ZnGa₂SiAs₄ [I4̄2m, no. 121] was studied in r²SCAN, where its shear modulus of elasticity equals 48 GPa and its elastic modulus equals 119 GPa. Within r²SCAN, CaLa4O6 [C2/m] is found to have a shear modulus of elasticity of 46 GPa and an elastic modulus of 120 GPa. the cesium scandium sulfide CsSc₃S₅ [C2/m, no. 12] was studied in r2SCAN+rVV10, where its shear modulus of elasticity equals 30 GPa and its elastic modulus equals 73 GPa. CsSbO₂ [C2/c, no. 15] was studied in r2SCAN+rVV10, where its shear modulus of elasticity equals 14 GPa and its elastic modulus equals 37 GPa. W2Re5Fe6 [R-3m] was studied in r²SCAN, where its shear modulus of elasticity equals 104 GPa and its elastic modulus equals 272 GPa. Tm₂GeO₅ [Pnma, no. 62] was studied in r²SCAN, where its shear modulus of elasticity equals 86 GPa and its elastic modulus equals 220 GPa. the gold aluminum silicide AuAlSi [F4̄3m, no. 216] was studied in r²SCAN, where its shear modulus of elasticity equals 22.5 GPa and its elastic modulus equals 63.4 GPa. Within r²SCAN, the iron carbide Fe₂C [Pnnm, no. 58] is found to have a shear modulus of elasticity of 107 GPa and an elastic modulus of 279 GPa. Within r²SCAN, TaMo₅HTe₆Se₂ [P3₁, no. 144] is found to have a shear modulus of elasticity of 17 GPa and an elastic modulus of 44 GPa. the mercury cadmium oxide HgCd₃O₄ [Cmmm, no. 65] was studied in r²SCAN, where its shear modulus of elasticity equals 38 GPa and its elastic modulus equals 102 GPa. Within r²SCAN, SrO₂·8H₂O [P2/c, no. 13] is found to have a shear modulus of elasticity of 16 GPa and an elastic modulus of 42 GPa. Within r²SCAN, the potassium protactinium phosphide KPa₂P₃ [P3̄m1, no. 164] is found to have a shear modulus of elasticity of 33 GPa and an elastic modulus of 85 GPa.